Computed values

Calculations on La12Ir5Pt2 (space group C2/m) with DFT-r2SCAN yield a plasma energy ħω_p of 1.83 eV, a root-mean-square Fermi velocity of 2.31 ×10⁵ m/s, an electrical resistivity times electron MFP of 36.5 ×10⁻¹⁶ Ω m², a lowest plasma frequency ωp of 1.64 eV, an ωp,max of 2.06 eV and a product of resistivity and electron mean free path along the most favourable axis of 29.9 ×10⁻¹⁶ Ω m².